r²SCAN run on HgZnSn2Bi4 (I-4) finished: lowest optical phonon at the zone centre (negative if imaginary) = 12.57 cm⁻¹
GGA-PBEsol run on AlN (Fm-3m), -2% biaxial strain in the (110) plane finished: lowest optical phonon at the zone centre (negative if imaginary) = 485.3 cm⁻¹, mean electronic relative permittivity = 5.052, mean lattice thermal conductivity at 300 K = 106.6 W/(m K), mean lattice thermal conductivity at 300 K with a single isotope of each element = 106.7 W/(m K), long-wavelength refractive index (mean over directions) = 2.248 [lab value: unstrained AlN (P63mc): electronic permittivity 4.6, thermal conductivity 285 W/(m K) (300 K); unstrained AlN (wurtzite, P63mc): refractive index 2.15 (300 K, infrared)]
GGA-PBEsol run on YGa3N4 (No. 25) finished: lowest optical phonon at the zone centre (negative if imaginary) = 109.1 cm⁻¹, mean electronic relative permittivity = 6.763, long-wavelength refractive index (mean over directions) = 2.601
SevenNet-l3i5+D3(BJ) (machine-learned potential) run on AlSeI (C2/m) finished: lowest optical phonon at the zone centre (negative if imaginary) = 33.07 cm⁻¹